Calculated properties

Q: What does hybrid DFT (HSE06) give for the (001) face of CoLaSr (Cmcm) (3.9 Å film)?
A: The theoretical band-gap energy is 0.00 eV.